Compound; Space group; Case; Theory; Remark; Specific surface energy [J/m^2]
beta-gallium sesquioxide(100); #12; 12.1 Å film; RPBE; doubtful: it includes the strain energy of another functional's geometry; 0.39
ZrTa2C3(001); #139; 13.5 Å film; LDA; doubtful: it includes the strain energy of another functional's geometry; 2.14
rosiaite-type strontium metaantimonate(11-20); -; 8.0 Å film; r²SCAN; doubtful: it includes the strain energy of another functional's geometry; 1.37
PtAgCu2(110); #25; 4.4 Å film; r²SCAN; -; 1.35
Ti2TaMo3(010); #65; 4.6 Å film; WC; doubtful: it includes the strain energy of another functional's geometry; 2.71
PdAuSn2(10-10); #164; 7.3 Å film; GGA-PBE; -; 0.69
Cu2InScO4; P-3m1; (11-20) surface, 6.5 Å film; r²SCAN; -; 1.07
strontium dichloride (SrCl2); #58; (100) surface plane, 13.2 Å film; r2SCAN+D3(BJ)-ATM; -; 0.36
fluorite-type Al2Cu(110); #225; 10.1 Å film; PBEsol+D3(BJ); doubtful: it includes the strain energy of another functional's geometry; 1.90
ZnBi(001); #61; 8.3 Å film; revPBE+D3(BJ); doubtful: it includes the strain energy of another functional's geometry; 0.52
TaNbSb2; Imm2; (010) surface, 5.6 Å film; GGA-PBE; doubtful: it includes the strain energy of another functional's geometry; 1.51
MnAu2(001); #139; 4.3 Å film; GGA-PBE; doubtful: it includes the strain energy of another functional's geometry; 1.03
wurtzite aluminium nitride(10-10); #186; 8.1 Å film; vdW-DF-cx; doubtful: it includes the strain energy of another functional's geometry; 2.73
MgZr2O5(001); #63; 15.6 Å film; GGA-PBE; doubtful: it includes the strain energy of another functional's geometry; 1.43
KF; Fm-3m; (110) surface, 16.9 Å film; PET-MAD-S 1.6+D3(BJ) (machine-learned potential); -; 0.59
thortveitite-type indium digermanate(110); #12; 10.5 Å film; GGA-PBEsol; -; 0.93
SnSiO4(010); #65; 6.5 Å film; PBEsol+D3(BJ); doubtful: it includes the strain energy of another functional's geometry; 1.45
ScInGaN3(11-20); #156; 9.5 Å film; PET-OMat-S (machine-learned potential); -; 1.55
GeSiO4(001); #4; 14.3 Å film; PBEsol+D3(BJ); doubtful: it includes the strain energy of another functional's geometry; 1.66
Mg3ZnO4(11-20); #156; 8.2 Å film; GGA-PBE; -; 1.21
Ga3As2Sb(010); #44; 18.8 Å film; PBE+D3(BJ); doubtful: it includes the strain energy of another functional's geometry; 0.79
Sc2In; P63/mmc; (10-10) surface, 17.3 Å film; GGA-PBEsol; -; 1.41
fluorite-type cobalt disilicide(111); -; 9.2 Å film; GGA-PBE; doubtful: it includes the strain energy of another functional's geometry; 1.58
TiSnO4(010); #65; 13.3 Å film; LDA; -; 0.95